Calculated properties

Formula; Space group; Case; Method; Remark; Result
α-cristobalite SiO2(101) with 4.9 single silanols per nm²; -; "O atom (in C10H28GeO2SbSi2; bonded to C and Ge; accepting an H bond from O; one of 2 alike) of the adsorbed product of the step O-Ge(OEt)3* + Sb(SiMe3)3 → O-Ge(OEt)2(Sb(SiMe3)2)* + SiMe3(OEt) (earlier: Ge(OEt)4 binds at O-H and loses OEt as EtOH), coverage 0.61 per nm²"; r²SCAN ΔSCF on r²SCAN+rVV10 geometries; "not checked against measurements; the product may have lower forms; less sure, as electrons probably drifted into a level that the hole pulls down"; "core-level O 1s binding-energy shift (relative to O bonded to C and Ge in gaseous Ge(OEt)4) 0.10 eV; final-state (screening) part of the O 1s shift (relative to O bonded to C and Ge in gaseous Ge(OEt)4) -0.93 eV"
C interstitial near the interface of SiO₂ on the (0001) and (000-1) faces of 4H-SiC, model 3; -; interface 1, 4H-SiC(0001) (Si face) against a-SiO₂, site 1.3 Å into the SiO₂, nearest neighbours 1 O + 1 Si for charge +2 and 1 O + 2 Si for charge -2; HISS; "one site in one model; includes a wider rearrangement of the stack; the same calculation in HSE06 missed its lab check"; "disproportionation energy U_eff for 2 D^q → D^(q+1) + D^(q−1), q = +1 0.40 eV; disproportionation energy U_eff for 2 D^q → D^(q+1) + D^(q−1), q = 0 2.65 eV; disproportionation energy U_eff for 2 D^q → D^(q+1) + D^(q−1), q = -1 0.71 eV"
fluorinated rutile GeO2(110), with 5.6 terminal F and 5.6 bridging F per nm²; -; band of the symmetric Ge-F stretch of F bonded to two Ge (6 modes per cell), cell covering 1.1 square nanometres; r²SCAN+rVV10; such values missed their lab check in r2SCAN+rVV10; "harmonic vibrational frequency of the band's lowest mode 509 cm⁻¹; maximum harmonic wavenumber among the band's modes 541 cm⁻¹"
wurtzite AlN; No. 186; S_{N}-Li_{Al} associate, charge +2, spin 3/2, about C3v symmetry, nucleus: N with 4 Al at 1.85 to 1.90 Å, 2.95 Å from the atom with the most spin, mean of 6 alike; PBEsol on HSE06 geometries; the ground state is unsure; "isotropic part of the nitrogen-14 hyperfine tensor 0.15 MHz; dipolar hyperfine coupling T of ¹⁴N (A∥ = A_iso + 2T) 0.51 MHz; ¹⁴N nuclear quadrupole coupling constant -0.05 MHz; local spin population from Voronoi analysis 0.027 electrons"
bare (110) face of GaAs; -; O atom (bonded to Ru) of intact adsorbed RuO4, coverage = 0.74/nm2; r²SCAN ΔSCF on r²SCAN+rVV10 geometries; "its lab check passed, but had no case like this; partly dissociated, with a bond stretched by over 18%; a bond of the surface opens; less sure, as electrons probably drifted into a level that the hole pulls down"; O 1s binding energy (referenced to the vacuum level of the adsorbate-free surface, calibrated to one measured line) 535.49 eV
gaseous Mn(OH)(hfac); -; name: (hexafluoroacetylacetonato)(hydroxo)manganese; G0W0@ωB97X-D3(BJ)//ωB97X-D3(BJ); not checked against measurements; "IE of occupied level 19, numbered from the top with degenerate levels merged 15.7 eV; IE of occupied level 20, numbered from the top with degenerate levels merged 15.8 eV; IE of occupied level 21, numbered from the top with degenerate levels merged 16.3 eV; IE of occupied level 22, numbered from the top with degenerate levels merged 16.3 eV; IE of occupied level 23, numbered from the top with degenerate levels merged 16.3 eV; IE of occupied level 24, numbered from the top with degenerate levels merged 17.1 eV"
Sc(MeCp)3 adsorbed on Al/Sc-terminated Al3Sc(111) precovered with 2.0 (MeCp) per nm²; -; 2.03 nm² of surface per periodic cell; optB88-vdW//rev-vdW-DF2; "the same calculation in rev-vdW-DF2 missed its lab check on clean surfaces; the surface itself rearranges"; "surface binding energy of the adsorbate, Eb (negative if bound) -1.34 eV; adsorption energy penalty vs. the clean surface (positive = weaker binding) 0.37 eV"
amorphous phase of In-Ga-Zn-O with 1:3:6 cation stoichiometry; -; "Zn atom (bonded to 4 O; 3.66 Å from the defect) at an O vacancy holding two H (charge 0; as two H on metals; the missing O was bonded to 2 Ga and 1 Zn; nearest metals Ga at 1.8 Å, Ga at 1.9 Å, Zn at 2.5 Å, Ga at 2.6 Å and Zn at 3.2 Å)"; r2SCAN meta-GGA; "such values missed their lab check; a learned potential made the glass"; "zinc-67 quadrupolar coupling C_Q 12.7 MHz; electric-field-gradient (EFG) asymmetry η 0.85"
post-reactive complex in the gas-phase reaction of MoHCl₃ with H₂ to give MoH₂Cl₂ and HCl; -; triplet state; r²SCAN-D4//ωB97X-D3(BJ); not checked against measurements; ΔH(298 K) relative to separated reactants 115.9 kJ/mol
pristine Si₀.₅Ge₀.₅(100) with buckled dimers in a p(2×2) arrangement; -; "surface Si atom (bonded to 2 Si and Ge, and to F of the adsorbate; 0.4 Å below the adsorbate-free surface's top heavy atom) beside reacted ClF3 (split into Cl (on Ge) and 3 × F (on Si)), coverage = 0.82/nm2"; r²SCAN on r²SCAN+rVV10 geometries; "one random arrangement of the alloy; other products may be lower"; "Si Bader charge (ground state) 0.87 e; Bader charge on core-ionised Si, counting the hole's positive charge -0.04 e"
hydroxylated β-Ga2O3(010), with 5.8 terminal OH and 5.8 bridging OH per nm²; -; "C atom (in C6H18N3Zr; bonded to 3 H and N; one of 6 alike) of the adsorbed product of the step O-H* + Zr(NMe2)4 → O-Zr(NMe2)3* + HNMe2, coverage 0.73 per nm²"; r²SCAN on r²SCAN+rVV10 geometries; the product may have lower forms; "C Bader charge (ground state) 0.40 e; Bader charge on core-ionised C, counting the hole's positive charge -0.75 e; extra electrons in the adsorbate's Bader volumes with the core hole relative to the ground state (overestimate of charge transfer) 0.16; initial-state ΔBE(C 1s) range across like atoms (max − min) 0.57 eV"
InH(CH₃)₂ + SiH₄ → InH₂(CH₃) + SiH₃CH₃ (gas-phase ligand exchange); -; -; r²SCAN-D4//ωB97X-D3(BJ); not checked against measurements; enthalpy barrier at 298 K with respect to the free reactants on the singlet potential energy surface 110.4 kJ/mol
W(CO)6 adsorbed on a free monolayer of MoS2, with one top S in 16 missing; -; coverage 0.72 per nm², reacted: split into WC5O5 (unbound) and CO (on Mo), 1 W-C bond opened and 1 W-O bond formed; RPBE-D3//r²SCAN+rVV10; "not checked against measurements; other products may be lower"; energy change on reactive adsorption of the gas-phase molecule (negative if exothermic) -0.63 eV
bare GaN(10-10); -; ordered monolayer of the phosphonic acid C6H2F5O3P (R-PO(OH)2 → RPO3H* + H*, R = pentafluorophenyl, H* on a surface anion), 3.04 molecules per nm², 1 per cell; rev-vdW-DF2; "this kind of calculation missed its lab check; such changes were mostly too negative; protons moved, so the layer isn't quite the equation's product"; work function shift relative to the uncoated surface, from the vacuum potential step in the absence of band bending 1.95 eV
bond-breaking step CH₃CH₂I* → C₂H₅* + I* on chlorine-precovered rhodium (111), 6.0 Cl nm⁻²; -; 1.01 nm² of surface per periodic cell; harmonic transition-state theory on optB88-vdW//rev-vdW-DF2; "the same calculation in rev-vdW-DF2 missed its lab check on clean surfaces' barriers; any barrier to entering the layer is left out"; log10 of the reactive sticking coefficient at 300 °C, neglecting site blocking by the layer -2.5
Ir; No. 225; (111) cleavage through a layer of substitutional W on Ir sites, W in the uncleaved crystal, W areal density 3.91 nm⁻², i.e. 1 per 4 primitive 2D cells, uncharged cell, interlayer spacing 2.22 Å at the cut; r2SCAN meta-GGA; -; "q_Bader(W) 1.33 e; shortest tungsten-iridium distance 2.707 Å; sheet-normal dilatation 0.05 Å"
amorphous phase of In-Ga-Zn-O with 5:1:3 cation stoichiometry; -; O atom (neighbours Zn at 1.92 Å (which has 4 O), Zn at 1.97 Å (4 O), Zn at 2.00 Å (4 O), In at 2.32 Å (6 O)), pristine, quenched model 5, 1 eV broadening, energies calibrated against the measured ZnO peak; r²SCAN with a full core hole; "such values missed their lab check; a learned potential made the glass"; "photon energy at which the O K-edge absorption cross section first reaches 0.25 Mb 532.03 eV; absorption-weighted mean photon energy ⟨E⟩ at the O K edge from 528 to 548 eV 538.60 eV; photon energy of the 1st of 2 absorption maxima at the oxygen K edge 534.7 eV; O K-edge NEXAFS peak energy (2nd peak out of 2) 545.0 eV"
fluorinated monoclinic HfO2(-111), with 18.3 F per nm², after adding 3.1 HF per nm²; -; one impact of a neutral 25 eV Ar atom, incident along the normal, aimed at a point 0.1 Å from the highest Hf atom, on a line that passes 0.82 Å from F 1.7 Å above the top and 0.10 Å from Hf at the top, slab at 0 K; RPBE molecular dynamics; "not checked against measurements; one trajectory, not a mean"; "max. Ar depth relative to the highest host atom (positive below, negative above) -1.60 Å; peak slab-atom recoil energy 12.12 eV"
amorphous In-Zn oxide (In:Zn = 2:1); -; O atom (bonded to 2 In and 2 Zn at 1.92 to 2.29 Å), defect-free, quenched sample 8; r²SCAN with semicore states; "such values missed their lab check; a learned potential made the glass"; C_Q (e²qQ/h) of ¹⁷O -1.40 MHz
aluminum at the coincidence-lattice interface between the (111) face of Cu and the (110) face of W; -; 1 solute per 1.11 nm², 10:8 surface unit cell match, twist angle 5.3°, W strain -0.3% and -2.3%; r2SCAN meta-GGA; "this method missed its lab check; an idealized interface, with no sites tried inside the W; the conductor would break within itself first"; "change in ideal work of separation per segregant atom, Rice-Wang thermodynamic model, segregant on the Cu fracture surface (negative if embrittling) 0.03 eV; change in work of separation per unit area (solute on the Cu fracture surface) 0.00 J m-2"
IrSi; No. 62; interstitial sodium (Naᵢ) diffusion, b is the shortest and c the longest lattice vector; r2SCAN meta-GGA; -; "Bader charge of Na in the lowest-energy configuration 0.77 e; magnetic moment of Na in the lowest-energy state 0 μ_B; relaxation volume Ω_rel of the lowest-energy state 24.3 Å³; nearest sodium-silicon separation in the lowest-energy state 2.61 Å; nearest sodium-iridium separation in the lowest-energy state 2.69 Å"
antiferrodistortive SrTiO₃; -; point defect Hg_{Ti}, net magnetization 0 μB (q = +2), 1 μB (q = +1); DD-r²SCAN; "one charge is never the lowest (negative U); depends on the cell's size; may include a distortion of the host itself; from an extrapolated curve; such barriers missed their lab check, and real ones can be far lower"; classical thermal barrier for electron capture from the 1D configuration-coordinate model, starting charge state +2 0.27 eV
diffusion of the interstitial H along the coincidence interface of RhAl(110) with O-terminated α-quartz SiO2(0001); -; periodic interface cell with 10:6 surface cells, 0° between the lattices, SiO₂ strain 0.9% × -1.1%; RPBE; "the same calculation in r2SCAN missed its lab check; an idealized interface; metastable, as the host can rebuild around the defect"; defect segregation energy with respect to bulk RhAl (negative = bound) -1.82 eV
near-interface V_Ge in a SiO₂/Si₀.₇₅Ge₀.₂₅(001) stack (Si₀.₇₅Ge₀.₂₅ strained to the Si lattice); -; 4.7 Å from interface 2 on the Si₀.₇₅Ge₀.₂₅ side, at a site with 1 Ge and 3 Si nearest neighbours; HSE06 hybrid DFT; "one site in one model; a nearby site is lower; a lower state of another sort isn't counted; the defect moves or rebonds away from this site; not converged with the cell's size; this method missed its lab check"; "disproportionation energy U_eff for 2 D^q → D^(q+1) + D^(q−1), q = 0 0.33 eV; disproportionation energy U_eff for 2 D^q → D^(q+1) + D^(q−1), q = -1 0.55 eV"
a-InZnO (In:Zn = 1:3); -; "Zn atom (neighbours O at 1.95, 1.98 and 2.02 Å; H at 1.76 Å; nearest metal Zn at 2.90 Å; 1.76 Å from the defect) at an O vacancy holding two H (charge +2; as one H on metal and a hydroxyl; the missing O was bonded to 4 Zn; nearest metals Zn at 1.9 Å, Zn at 1.9 Å, Zn at 2.1 Å, Zn at 3.2 Å and Zn at 3.4 Å)"; HSE06 on r²SCAN geometries; "such values missed their lab check; a learned potential made the glass"; "zinc-67 quadrupolar coupling C_Q 12.5 MHz; electric-field-gradient (EFG) asymmetry η 0.69"
clean W(110); -; "F atom (in F3W; bonded to W) of the adsorbed product of the step WF4* → WF3* + F* (earlier: WF6 dissociates at its bond to F, then the fragment gives F to the face), coverage = 0.88/nm2"; RPBE ΔSCF on r²SCAN+rVV10 geometries; "its lab check passed, but had no case like this; the product may have lower forms"; binding energy of the F 1s photoemission line (zero at the Fermi level, calibrated using one measured line) 683.48 eV
PtAl₂; No. 225; Ar bound to the Al vacancy, Ar coordinated by 4 Pt and 6 Al; r2SCAN meta-GGA; rough, from a coarse k-mesh; relaxation volume 13.8 Å³
gaseous Rh(iPr-amd)(C2H4)⁺; -; doublet, cation of: (N,N'-diisopropylacetamidinato)(ethylene)rhodium; ωB97X-D3(BJ); -; "net atomic charge of rhodium in the Hirshfeld scheme 0.47 e; Hirshfeld charge on the iPr-amd (N,N'-diisopropylacetamidinato) ligand 0.43 e; Hirshfeld charge on the C2H4 ligand 0.10 e; Hirshfeld Nα − Nβ for the Rh atom 0.60; Hirshfeld spin population on the N,N'-diisopropylacetamidinato ligand 0.40; ethylene ligand Hirshfeld spin population -0.01"
normal spinel MgAl₂O₄; -; point defect Se_{O}; DD-RSH-CAM; -; "r_min(Se–Al), charge state q = 0 2.31 Å; Se dopant offset from the lattice site at q = 0 0.46 Å"
first intermediate in the aqueous cleavage of the Si-N bond of Si(OSiH3)2(NH2)-NHSiH3 (a cluster model of silicon oxynitride) by H3PO4 with H3O⁺; -; "3 further explicit waters, etchant at 1 mol/L, its parts already together, associative path; at this point: adduct"; ωB97M-V/SMD//B3LYP-D4; -; "Si-N WBO (bond to leaving group) 0.73; IAO net charge q(Si) of the central atom 1.81 e; IAO atomic charge on the departing N atom -1.15 e"
aqueous YF₂(H₂O)-OY(OH)₂(H₂O) + H₃PO₄ reaction (Y–O cleavage, Y₂O₃ cluster model); -; 3 added explicit waters, c(etchant) = 1 mol/L, via initial addition of the new group to the metal; LC-ωPBE-D3(BJ)/SMD//B3LYP-D4; "this method missed its lab check; includes the metal's uptake of water; the metal may hold too few waters; forms with a further bridge, which can be much lower, were left out"; "ΔG of the reactant complex vs. separated reactants (25 °C) -140.6 kJ/mol; Gibbs free energy of the first transition state (Y-O bond formation) relative to the separated reactants at 25 °C -135.6 kJ/mol; ΔG for forming the first intermediate, with the bond unbroken and a new non-water ligand on the metal, from the separate reactants at 25 °C -172.5 kJ/mol; Gibbs free energy change ΔG on going from the separated reactants to the second TS (Y–O bond formation) at 25 °C -156.6 kJ/mol; Gibbs free energy of the second intermediate (bond intact, new non-water ligand on the metal) relative to the separated reactants at 25 °C -175.7 kJ/mol; Gibbs free energy change from the separated reactants to the product complex at 25 °C -141.7 kJ/mol"
bilayer of GaSe-type Ga2SeTe (Te-Ga-Ga-Se from the bottom) on GaSe-type Ga2SeTe (Se-Ga-Ga-Te from the bottom) sliding from AbbA BaaB to AbbA CbbC stacking; -; stacking notation starts at the bottom, capitals mark anions; DFT-LDA; "not checked against measurements; the LDA lacks long-range dispersion"; interlayer binding energy (in AbbA BaaB stacking) 10.43 meV/Å²